First-principles data

1. amorphous In-Ga-Zn oxide (In:Ga:Zn = 3:1:1), In atom (with a share of the trapped electrons; neighbours O at 2.12, 2.17, 2.19, 2.36 and 2.41 Å; nearest metal In at 3.04 Å; 3.37 Å from the defect) at interstitial H (charge -1; as a hydroxyl; nearest metals In at 2.5 Å, In at 2.6 Å, In at 2.7 Å, Zn at 2.8 Å and In at 2.8 Å): r2SCAN meta-GGA (remark: not checked against measurements; a learned potential made the glass; metals trap two of the electrons, and in HSE06 such forms are almost never as stable as charge +1; includes a lasting rearrangement of the glass; without the cell's charged background, about 0.2 eV higher per unit of positive charge; with the core hole its sign may differ) initial-state contribution to the In 1s binding energy shift from the average over In atoms in the defect-free film 0.46 eV, initial-state In 1s core-level binding energy shift relative to the same atom in the defect-free structure 0.47 eV